With r2SCAN-L, we obtain for selenium substituting for carbon in MAX-phase GaV₂C (site fraction 1/8) (remark: doubtful: it includes the strain energy of another functional's geometry) a substitutional energy of 3.96 eV.
With DFT-PBEsol, we obtain for AlIrCeH₂ (#194) an electronic DOS in a window of about ±0.4 eV centered on the Fermi energy of 1.454 states/eV per atom, a DOS spin polarization near EF of 33.69 % and a largest local magnetic moment (spin contribution) of 0.398 μ_B.
Calculations on a neutral scandium-on-palladium antisite (next to 8 Pd and 4 Sc) in Pd₆ScLa (#123) (32 atoms per supercell, pure elements as reference) with PET-MAD-S 1.6 (machine-learned potential) yield a formation energy of -0.47 eV.
With r2SCAN+SOC, we obtain for a neutral tantalum-site vacancy in Al₃Ru₆Ta₂Ti (#164) (36-atom simulation cell) an electronic DOS in a window of about ±0.4 eV centered on the Fermi energy of 0.616 states/eV per atom.
Calculations on the (100) facet of Co₃W (#139) (film thickness 3.6 Å) with hybrid DFT (HSE06) yield a total magnetic moment per atom of 1.08 μB per atom.
Calculations on the (010) surface of Cs3NaTe4 (Immm) (6.5 Å film) with DFT-PBEsol yield a surface energy per unit area of 0.21 J/m2.
Calculations on a neutral C interstitial in LaIrCoP2 (I-4m2) (25-atom cell) with DFT (r2SCAN) yield an electronic DOS in a window of about ±0.4 eV centered on the Fermi energy of 0.557 states/eV per atom.
With hybrid DFT (HSE06), we obtain for Al₂InSc₃N₆ (#8) a theoretical electronic band gap of 3.15 eV.
Calculations on the (112̄0) facet of ZnPd₂Ba₆ (#162) (film thickness 15.7 Å) with DFT (r2SCAN) yield a workfunction of 2.22 eV.
With DFT (LDA), we obtain for the (101̄0) facet of PdCo₅ (#164) (film thickness 8.8 Å) a total magnetic moment per atom of 1.48 μB per atom.
Calculations on the (100) facet of ordered In₀.₈Ga₀.₂As₀.₄Sb₀.₆ (#44) (film thickness 4.4 Å) with hybrid DFT (HSE06) yield a theoretical electronic band gap of 1.51 eV.
With DFT-PBEsol, we obtain for W₆LuLa₃O₂₄ (#1) a volume per atom of 14.5 Å³/atom.
Calculations on Y6Cu6InGe2 (C2/m) with MS-B86bl yield a theoretical electronic band gap of 0.00 eV.
Calculations on SrCa2MgAu4 (R-3m) with MS0 yield an electronic DOS in a window of about ±0.4 eV centered on the Fermi energy of 0.503 states/eV per atom.
Calculations on InB₂P₂As (#156) with DFT-PBEsol (remark: without LO-TO splitting) yield a maximum zone-center phonon frequency (no LO-TO splitting) of 705 cm⁻¹.
With PET-OMat-S (machine-learned potential), we obtain for gallium substituting for cadmium in ordered Cd₀.₂₅Hg₀.₇₅S₀.₂₅Te₀.₇₅ (#25) (site fraction 1/4) a substitutional energy of 0.21 eV.
With r2SCAN+SOC, we obtain for the (100) facet of SnGa₂Pt₇ (#139) (film thickness 8.1 Å) a theoretical electronic band gap of 0.00 eV.
With HISS, we obtain for a neutral Y vacancy in a sheet of YHBrI (36-atom cell) a theoretical maximum gap around the Fermi energy of 2.127 eV, a theoretical HOMO-LUMO energy gap ΔEHL of 1.733 eV and a net spin magnetization integrated over the cell of 3 μ_B.
With PET-OMAD-S (machine-learned potential), we obtain for tungsten substituting for vanadium (site 2 of 8) in CoIrV₂Ge₂ (#6) (site fraction 1/16) a substitutional energy of 1.10 eV.
With r2SCAN+rVV10, we obtain for a neutral Pd-on-Mg antisite in Mg2Pd5Au5 (C2/m) (36-atom cell, from the pure elements) a formation energy of 1.61 eV.
Calculations on Zn₅Ba (#63) with AM05 yield an electronic DOS in a window of about ±0.4 eV centered on the Fermi energy of 0.399 states/eV per atom.
Calculations on the (010) facet of AuScY₂ (#44) (film thickness 12.7 Å) with DFT (LDA) (remark: doubtful: it includes the strain energy of another functional's geometry) yield a surface energy per unit area of 1.14 J/m2.
Calculations on the (010) facet of InSrClBr₂ (#11) (film thickness 14.1 Å) with hybrid DFT (HSE06) yield a theoretical electronic band gap of 4.06 eV.
Calculations on the (100) surface of BeCd3Te4 (I-42m) (6.3 Å film) with DFT (r2SCAN) yield an E_vac − E_CBM of 4.52 eV.
Calculations on In₂PtSc (#63) with hybrid DFT (HSE06) (remark: doubtful: it includes the strain energy of another functional's geometry) yield a formation energy of -0.80 eV/atom.
With DFT-PBEsol, we obtain for HfSiGe₅C₇ (#8) a directionally averaged hole effective mass (harmonic mean) of 0.691 m0 and a mixing energy relative to HfSi₆C₇ and HfGe₆C₇ in the Imm2 structure of 5.993 meV/atom.
With DFT (r2SCAN), we obtain for molybdenum substituting for titanium in G-phase Al₁₆Co₇Ti₆ (site fraction 1/6) (remark: doubtful: it includes the strain energy of another functional's geometry) a substitutional energy of 0.27 eV.
Calculations on B substituting for C in TiTa2C2 (C2/c) (1 in 12) with r2SCAN+D3(BJ)-ATM yield a substitutional energy of 0.86 eV.
Calculations on InScLa₂O₆ (#14) with DFT-PBEsol yield a G_VRH of 69.32 GPa, a VRH Young's modulus of 181.8 GPa, a νH of 0.311, a longitudinal sound velocity vl (polycrystalline) of 6.202 km/s and a speed of sound (shear waves, polycrystal) of 3.249 km/s.
With DFT (LDA), we obtain for Sn₂Au₃ (#43) (remark: doubtful: it includes the strain energy of another functional's geometry) a formation energy of -0.07 eV/atom.
With PET-MAD-S 1.6 (machine-learned potential), we obtain for Zn₂AuPt₃ (#123) a G_VRH of 53.42 GPa, a VRH Young's modulus of 145.2 GPa, an elastic stiffness constant C11 of 259.7 GPa, an elastic stiffness constant C12 of 110.5 GPa, an elastic stiffness constant C13 of 154.8 GPa and an elastic stiffness constant C33 of 190.6 GPa.
Calculations on arsenic substituting for sulfur (site 4 of 8) in VMo₂WS₈ (#156) (site fraction 1/24) with r2SCAN+D3(BJ) yield a cell length a of 3.177 Å, a c-axis lattice parameter of 24.35 Å, an average distance from the impurity site to the 3 nearest atoms of 2.485 Å and a relative change in mean atomic volume of -0.261 %.